Computed values

Compound & Symmetry & System & Method & Remark & Result \\
\hline
monoclinic hafnium oxide & - & arsenic atom occupying an oxygen lattice site, O site with 3 Hf ligands, mean bond length 2.08 Å, net spin moment 1 μB when the charge is +2 and 0 μB when it is +1, metastable geometry at charge +1 & HISS & it has rearranged away from the named sites; one charge is never the lowest (negative U); such values missed their lab check & E_rel (q = +2, from the q = +1 geometry) 0.98 eV; Huang–Rhys factor for lattice relaxation after the charge-state change +1 → +2, evaluated in charge state +2 24; effective mode energy in charge state +2, one-dimensional +2/+1 configuration coordinate 34 meV; E_rel (q = +1, from the q = +2 geometry) 1.00 eV; Huang–Rhys factor for lattice relaxation after the charge-state change +2 → +1, evaluated in charge state +1 24; effective mode energy in charge state +1, one-dimensional +2/+1 configuration coordinate 34 meV \\
alpha-Al2O3 & R-3c & Se on O's site, net spin 0 μB at charge +4 and 1 μB at charge +3 & r²SCAN & it has rearranged away from the named sites; one charge is never the lowest (negative U); an unsure charge correction; such values missed their lab check & E_rel (q = +4, from the q = +3 geometry) 1.99 eV; Huang–Rhys factor for lattice relaxation after the charge-state change +3 → +4, evaluated in charge state +4 43; effective mode energy in charge state +4, one-dimensional +4/+3 configuration coordinate 40 meV; E_rel (q = +3, from the q = +4 geometry) 1.98 eV; Huang–Rhys factor for lattice relaxation after the charge-state change +4 → +3, evaluated in charge state +3 49; effective mode energy in charge state +3, one-dimensional +4/+3 configuration coordinate 35 meV \\
alpha-quartz silica & No. 154 & iron interstitial, total spin moment of 3 μB in the +1 charge state and 4 μB in the 0 charge state, with a metastable structure in the 0 charge state & HSE06 & from an extrapolated curve; such values missed their lab check & E_rel (q = 0, from the q = +1 geometry) 2.21 eV; Huang–Rhys factor for lattice relaxation after the charge-state change +1 → 0, evaluated in charge state 0 66 \\
4H-SiC & P63mc & P on Si's site next to interstitial H, on the hexagonal site of Si, net spin 1 μB at charge +1 and 0 μB at charge 0, in a metastable form at charge 0 & r²SCAN & one charge is never the lowest (negative U); such values missed their lab check & E_rel (q = +1, from the q = 0 geometry) 0.54 eV; Huang–Rhys factor for lattice relaxation after the charge-state change 0 → +1, evaluated in charge state +1 11; effective mode energy in charge state +1, one-dimensional +1/0 configuration coordinate 45 meV; E_rel (q = 0, from the q = +1 geometry) 0.52 eV; Huang–Rhys factor for lattice relaxation after the charge-state change +1 → 0, evaluated in charge state 0 8.2; effective mode energy in charge state 0, one-dimensional +1/0 configuration coordinate 57 meV \\
beta-silicon nitride & - & iridium atom occupying a silicon lattice site, N↑ − N↓ equivalent to 2 μB at q = -1 and 1 μB at q = -2 & HSE06 & the spin is unsure; such values missed their lab check & E_rel (q = -1, from the q = -2 geometry) 0.84 eV; Huang–Rhys factor for lattice relaxation after the charge-state change -2 → -1, evaluated in charge state -1 35; effective mode energy in charge state -1, one-dimensional -1/-2 configuration coordinate 19 meV; E_rel (q = -2, from the q = -1 geometry) 0.82 eV; Huang–Rhys factor for lattice relaxation after the charge-state change -1 → -2, evaluated in charge state -2 27; effective mode energy in charge state -2, one-dimensional -1/-2 configuration coordinate 24 meV \\
hafnon (hafnium silicate) & - & oxygen monovacancy, N↑ − N↓ equivalent to 0 μB at q = -2 and 1 μB at q = -3 & r²SCAN & the spin is unsure; a lower electronic state was found; such values missed their lab check & E_rel (q = -2, from the q = -3 geometry) 0.87 eV; Huang–Rhys factor for lattice relaxation after the charge-state change -3 → -2, evaluated in charge state -2 18; effective mode energy in charge state -2, one-dimensional -2/-3 configuration coordinate 37 meV; E_rel (q = -3, from the q = -2 geometry) 0.76 eV; Huang–Rhys factor for lattice relaxation after the charge-state change -2 → -3, evaluated in charge state -3 16; effective mode energy in charge state -3, one-dimensional -2/-3 configuration coordinate 36 meV \\
diamond cubic silicon & No. 227 & titanium interstitial, N↑ − N↓ equivalent to 2 μB at q = +2 and 3 μB at q = +1 & HISS & this level is far from its measurements; such values missed their lab check & E_rel (q = +2, from the q = +1 geometry) 0.06 eV; Huang–Rhys factor for lattice relaxation after the charge-state change +1 → +2, evaluated in charge state +2 2.3; effective mode energy in charge state +2, one-dimensional +2/+1 configuration coordinate 28 meV; E_rel (q = +1, from the q = +2 geometry) 0.06 eV; Huang–Rhys factor for lattice relaxation after the charge-state change +2 → +1, evaluated in charge state +1 2.2; effective mode energy in charge state +1, one-dimensional +2/+1 configuration coordinate 29 meV \\
cubic boron arsenide & No. 216 & chromium atom occupying a boron lattice site & r²SCAN with HSE06 band edges & unreliable, as a larger cell changes the relaxation energy greatly; this method missed its lab check on levels & relaxation energy for electron capture in charge state +1 0.21 eV; mean phonon energy ħω for electron capture at q = +1 36 meV \\
beta-Ga2O3 & C2/m & Te on O's site, on the O site with 3 Ga neighbours at a mean 1.91 Å, net spin 0 μB at charge +6 and 1 μB at charge +5, in a metastable form at charge +6 & HISS & it has rearranged away from the named sites; the same atoms are lower as another defect; one charge is never the lowest (negative U); an unsure charge correction; such values missed their lab check & E_rel (q = +6, from the q = +5 geometry) 2.19 eV; Huang–Rhys factor for lattice relaxation after the charge-state change +5 → +6, evaluated in charge state +6 46; effective mode energy in charge state +6, one-dimensional +6/+5 configuration coordinate 44 meV; E_rel (q = +5, from the q = +6 geometry) 1.81 eV; Huang–Rhys factor for lattice relaxation after the charge-state change +6 → +5, evaluated in charge state +5 53; effective mode energy in charge state +5, one-dimensional +6/+5 configuration coordinate 31 meV \\
wurtzite GaN & P63mc & Mo on Ga's site, net spin 1 μB at charge +2 and 2 μB at charge +1 & HISS & such values missed their lab check & E_rel (q = +2, from the q = +1 geometry) 0.71 eV; Huang–Rhys factor for lattice relaxation after the charge-state change +1 → +2, evaluated in charge state +2 11; effective mode energy in charge state +2, one-dimensional +2/+1 configuration coordinate 59 meV; E_rel (q = +1, from the q = +2 geometry) 0.72 eV; Huang–Rhys factor for lattice relaxation after the charge-state change +2 → +1, evaluated in charge state +1 12; effective mode energy in charge state +1, one-dimensional +2/+1 configuration coordinate 58 meV \\
zinc-blende SiGe & F-43m & interstitial Zn, an ordered alloy, net spin 1 μB at charge +1 and 0 μB at charge 0 & r²SCAN & such values missed their lab check & E_rel (q = +1, from the q = 0 geometry) 0.02 eV; Huang–Rhys factor for lattice relaxation after the charge-state change 0 → +1, evaluated in charge state +1 0.70; effective mode energy in charge state +1, one-dimensional +1/0 configuration coordinate 26 meV; E_rel (q = 0, from the q = +1 geometry) 0.02 eV; Huang–Rhys factor for lattice relaxation after the charge-state change +1 → 0, evaluated in charge state 0 0.68; effective mode energy in charge state 0, one-dimensional +1/0 configuration coordinate 25 meV \\
hexagonal lanthanum oxide & - & zirconium atom occupying a lanthanum lattice site, total spin moment of 0 μB in the +1 charge state and 1 μB in the 0 charge state, with a metastable structure in the +1 charge state & DD-r²SCAN & such values missed their lab check & E_rel (q = +1, from the q = 0 geometry) 1.19 eV; Huang–Rhys factor for lattice relaxation after the charge-state change 0 → +1, evaluated in charge state +1 34; effective mode energy in charge state +1, one-dimensional +1/0 configuration coordinate 31 meV; effective mode energy in charge state 0, one-dimensional +1/0 configuration coordinate 29 meV \\